Computed values

Crystal	Symmetry	System	Theory	Remark	E − E(Pmm2) [meV per atom]
tetragonal PZT 50/50 (Pb2ZrTiO6)	#99	-	vdW-DF-cx	-	-9.56
CoFe	Cmmm	-	AM05	doubtful: it includes the strain energy of another functional's geometry	-2.00
zinc blende silicon carbide	-	-	rev-vdW-DF2	-	-1062
TiNbN2	P4/mmm	-	rSCAN	doubtful: it includes the strain energy of another functional's geometry	-90.92
tetragonal tantalum pentoxide (Ta2O5)	#139	-	r2SCAN	-	135.0
trigonal MgZnO2	#156	-	r2SCAN+D3(BJ)	doubtful: it includes the strain energy of another functional's geometry	-20.89
Sr2ZrTiO6	P4mm	-	PBE	-	5.04
orthorhombic cobalt aluminide (CoAl)	#25	Pm starting geometry	PBEsol	doubtful: it includes the strain energy of another functional's geometry	0.11
rhombohedral Pb2HfTiO6	#160	-	SevenNet-0 (machine-learned potential)	-	4.81
orthorhombic Ta2S5	#55	-	RPBE	doubtful: it includes the strain energy of another functional's geometry	-107.0
cubic Pb2SnTiS6	#225	-	rVV10	-	189.8